crystal & symmetry & case & theory & remark & result \\
\hline
trigonal Zn5MgSe4Te2 & P31m, #157 & As at the Se position (AsSe) (site 1 of 2), sublattice concentration 1/12 & rev-vdW-DF2 & doubtful: it includes the strain energy of another functional's geometry & energy of substitution 2.01 eV \\
monoclinic Cu2K3RbAs2 & Pm, #6 & neutral Rb vacancy (VRb), 32-atom cell, μi = μi(pure element) & r²SCAN+D4 & - & E_f 1.24 eV \\
cubic Cd3MgSe4 & P-43m, #215 & - & HSE06 hybrid DFT & - & calculated largest spacing between adjacent energy levels near the Fermi level 1.996 eV; calculated energy gap between occupied and unoccupied states 1.996 eV \\
monoclinic Zr3ScY2N6 & C2/m, #12 & neutral N vacancy (VN) (site 2 of 2), 36-atom cell, μi = μi(pure element) & r²SCAN+D3(BJ) & - & E_f 4.30 eV \\
chalcopyrite GaAgSe2 & - & Au at the Ga position (AuGa), sublattice concentration 1/8 & DFT-LDA & doubtful: it includes the strain energy of another functional's geometry & energy of substitution 2.36 eV \\
orthorhombic AlNi2Pt3 & Cmmm, #65 & - & HSE06 hybrid DFT & - & calculated bandgap 0.00 eV \\
B2 AlPt & - & (110) face, 10.8 Å thick layer & vdW-DF-cx & - & DOS near EF (about ±0.2 eV) 0.362 states/eV per atom \\
tetragonal Sn2BeMgAs4 & I-4, #82 & (100) face, 8.7 Å thick layer & HSE06 hybrid DFT & - & electron affinity χ 3.70 eV \\